bixbyite indium oxide [Ia-3], Al atom occupying an In lattice site complexed with a W atom occupying an In lattice site, q = +3, point group C1 by HSE06 at r2SCAN's lattice -> smallest bond length r(Al–O) at the defect centre 1.825 Å
hydroxylated α-cristobalite SiO2(101) (single silanols, 4.9 OH/nm²), Al atom (in C4H10AlO3; bonded to O and C, and to 2 O of the surface) of the adsorbed product of the step O-AlEt2* + O3 → O-AlEt(OOOEt)* (earlier: AlEt3 monomer binds at O-H and loses Et as C2H6), at a coverage of 0.61/nm² by r2SCAN+rVV10 (remark: the product may have lower forms) -> bond distance R(Al–O) 1.78 Å, bond distance R(Al–C) 1.94 Å, shortest Al–O bond length to the surface 1.73 Å, maximum Al–O bond distance to the substrate 1.96 Å, vertical position with respect to the top non-H surface atom prior to adsorption 0.9 Å
cubic scandium oxide, Al atom occupying a Sc lattice site, q = +1, point group C1 by RPBE at r2SCAN's lattice -> smallest bond length r(Al–O) at the defect centre 1.845 Å